| compound | symmetry | case | theory | remark | result |
|---|---|---|---|---|---|
| Al3InB2P6 | P3m1, No. 156 | neutral P-site vacancy (V_{P}) (site 6 of 6), supercell of 36 atoms | DFT-LDA | - | net magnetic moment of the simulation cell (spin only) 0.984 μB; maximum atom-resolved spin moment 0.118 μB |
| zircon-type scandium vanadate | - | Fe replacing vanadium (Fe_{V}), dopant: Fe, 25% | DFT (PBEsol) | - | net magnetic moment of the simulation cell (spin only) 3 μB; maximum atom-resolved spin moment 1.981 μB |
| silica | C2/m, No. 12 | N replacing O (N_{O}) (site 2 of 8), substitution level 1/24 | r2SCAN+D4 | - | net magnetic moment of the simulation cell (spin only) 1 μB; maximum atom-resolved spin moment 0.608 μB |
| Al3AgTi2 | R-3m, No. 166 | neutral Ag-site vacancy (V_{Ag}), supercell of 24 atoms | r2SCAN meta-GGA | doubtful | net magnetic moment of the simulation cell (spin only) 8.32 μB; maximum atom-resolved spin moment 1.103 μB |
| hexagonal β-CuCNS | - | Ti replacing Cu (Ti_{Cu}), substitution level 1/8 | DFT (PBEsol) | - | net magnetic moment of the simulation cell (spin only) 3.002 μB; maximum atom-resolved spin moment 1.573 μB |
| Bi3SbSeTe5 | Cm | neutral Bi vacancy (site 1 of 3), 30-atom cell | optPBE-vdW | doubtful | net magnetic moment of the simulation cell (spin only) 0.331 μB; maximum atom-resolved spin moment 0.054 μB |
| CrIr7 | Fm-3m | Pd substituting for Ir (next to 12 Ir), 1 in 28 | r2SCAN meta-GGA | doubtful | net magnetic moment of the simulation cell (spin only) 7.877 μB |
| chalcopyrite magnesium silicon phosphide | I-42d, No. 122 | Re replacing Mg (Re_{Mg}), substitution level 1/16 | r2SCAN+D3(BJ) | - | net magnetic moment of the simulation cell (spin only) 1 μB; maximum atom-resolved spin moment 0.366 μB |
| RuAl2 | I4/mmm | Pb substituting for Ru, 4.17% Pb | r2SCAN meta-GGA | doubtful: the moment doesn't fit the electron count, so bands are partly filled on this k-mesh | net magnetic moment of the simulation cell (spin only) 1.007 μB; maximum atom-resolved spin moment 0.083 μB |
| La2BaO4 | Fd-3m, No. 227 | Rb replacing Ba (Rb_{Ba}), substitution level 1/4 | optB86b-vdW | doubtful: the moment doesn't fit the electron count, so bands are partly filled on this k-mesh | net magnetic moment of the simulation cell (spin only) 0.649 μB; maximum atom-resolved spin moment 0.064 μB |
| rock-salt PbTe | Fm-3m | V substituting for Pb, 1 in 16 | r2SCAN+rVV10 | - | net magnetic moment of the simulation cell (spin only) 3 μB; maximum atom-resolved spin moment 2.837 μB |
| SnMn4O8 | C2/m, No. 12 | neutral O-site vacancy (V_{O}) (site 1 of 3), supercell of 26 atoms | DFT (PBEsol) | not the ground state | net magnetic moment of the simulation cell (spin only) 32 μB; maximum atom-resolved spin moment 3.369 μB |
| MnLi2TeO6 | C2, No. 5 | neutral native Li interstitial (Li_{i}), supercell of 30 atoms | DFT (PBEsol) | - | net magnetic moment of the simulation cell (spin only) 8 μB; maximum atom-resolved spin moment 2.321 μB |
| ilmenite-type zinc metagermanate | - | Nb replacing Ge (Nb_{Ge}), dopant: Nb, 25% | r2SCAN meta-GGA | - | net magnetic moment of the simulation cell (spin only) 0.951 μB; maximum atom-resolved spin moment 0.492 μB |
| FeMoO4 | F-43m | N substituting for O, 1 in 16 | HISS | - | net magnetic moment of the simulation cell (spin only) 17 μB; maximum atom-resolved spin moment 3.966 μB |
| ZrHfY4O10 | P-1, No. 2 | F replacing O (F_{O}) (site 4 of 5), substitution level 1/20 | r2SCAN meta-GGA | - | net magnetic moment of the simulation cell (spin only) 1 μB; maximum atom-resolved spin moment 0.185 μB |
| Al2GaB2As5 | R3m, No. 160 | Pb replacing Ga (Pb_{Ga}), substitution level 1/4 | AM05 | doubtful | net magnetic moment of the simulation cell (spin only) 0.466 μB; maximum atom-resolved spin moment 0.070 μB |
| Ni2VPO7 | Cm | neutral V-on-Ni antisite, 33-atom cell | TASK | - | net magnetic moment of the simulation cell (spin only) 13 μB; maximum atom-resolved spin moment 1.943 μB |
| Mg2C3 | Pnnm | Ni substituting for Mg, 12.5% Ni | SOGGA11 | doubtful: the moment doesn't fit the electron count, so bands are partly filled on this k-mesh | net magnetic moment of the simulation cell (spin only) 1.661 μB; maximum atom-resolved spin moment 0.973 μB |
| AlInS2 | Ima2, No. 46 | Ge replacing Al (Ge_{Al}), substitution level 1/8 | DFT (PBEsol) | doubtful | net magnetic moment of the simulation cell (spin only) 0.331 μB; maximum atom-resolved spin moment 0.053 μB |
| rhombohedral antimony telluride | R-3m, No. 166 | Nb replacing Sb (Nb_{Sb}), substitution level 1/14 | optB86b-vdW | - | net magnetic moment of the simulation cell (spin only) 1.999 μB; maximum atom-resolved spin moment 1.167 μB |
| cesium tribromide | R-3m, No. 166 | Se replacing Br (Se_{Br}) (2-fold site), substitution level 1/24 | r2SCAN meta-GGA | - | net magnetic moment of the simulation cell (spin only) 1 μB; maximum atom-resolved spin moment 0.507 μB |
| CsKPdH4 | I-4m2 | Ba substituting for Cs, 1 in 4 | rVV10 | doubtful | net magnetic moment of the simulation cell (spin only) 0.000 μB; maximum atom-resolved spin moment 0.000 μB |
| isokite (MgCaPO4F) | - | neutral Ca-site vacancy (V_{Ca}), supercell of 32 atoms | rVV10 | - | net magnetic moment of the simulation cell (spin only) 2 μB; maximum atom-resolved spin moment 0.266 μB |
| InScTe3 | Cc, No. 9 | Mn replacing Sc (Mn_{Sc}), substitution level 1/6 | DFT (PBEsol) | doubtful: the moment doesn't fit the electron count, so bands are partly filled on this k-mesh | net magnetic moment of the simulation cell (spin only) 4.147 μB; maximum atom-resolved spin moment 4.375 μB |
| α-tungsten trioxide | P4/nmm, No. 129 | Ir replacing W (Ir_{W}), substitution level 1/8 | MGGAC | - | net magnetic moment of the simulation cell (spin only) 3 μB; maximum atom-resolved spin moment 1.303 μB |
| alumina | Pbcn, No. 60 | vanadium replacing Al, dopant: V, 12.5% | WC | - | net magnetic moment of the simulation cell (spin only) 2 μB; maximum atom-resolved spin moment 1.746 μB |
| KAlS2 | C2 | Sn substituting for Al (site 2 of 2), 1 in 8 | r2SCAN meta-GGA | - | net magnetic moment of the simulation cell (spin only) 1 μB; maximum atom-resolved spin moment 0.183 μB |
| LiTiP2O7 | P21 | As substituting for P (site 2 of 2), 1 in 8 | DFT (PBEsol) | - | net magnetic moment of the simulation cell (spin only) 2 μB; maximum atom-resolved spin moment 0.672 μB |
| wurtzite zinc sulfide | P6_3mc, No. 186 | Ir replacing Zn (Ir_{Zn}), substitution level 1/18 | MS1 | - | net magnetic moment of the simulation cell (spin only) 3 μB; maximum atom-resolved spin moment 1.683 μB |
| Al2InAs2Sb | Pm, No. 6 | Ti replacing In (Ti_{In}) (next to 3 As and 1 Sb), substitution level 1/4 | r2SCAN meta-GGA | - | net magnetic moment of the simulation cell (spin only) 1 μB; maximum atom-resolved spin moment 0.876 μB |
| RbVP2S7 | C2 | Br substituting for S (site 2 of 4), 1 in 28 | HISS | - | net magnetic moment of the simulation cell (spin only) 9 μB; maximum atom-resolved spin moment 2.528 μB |